Simulation summary

Task: estimate the HSE06+SOC result for holes in LaBi in Fm-3m.
Answer: Seebeck coefficient at 600 K (doping 1e+18 per cm³) -18 μV/K, Seebeck coefficient at 600 K (doping 1e+19 per cm³) -18 μV/K, Seebeck coefficient at 600 K (doping 1e+20 per cm³) -16 μV/K and Seebeck coefficient at 600 K (doping 1e+21 per cm³) 33 μV/K